TaRu3B in Pm-3m, neutral Ru interstitial, 40-atom cell | r2SCAN | largest shift of a host atom 0.848 Å
Bi4Sb2Se4Te5 in Cm, sheet, 2 layers | HSE06+D3 | mean distance to the nearest neighbour 2.904 Å | height between the outermost atoms 17.70 Å | mean spacing of the layers 10.26 Å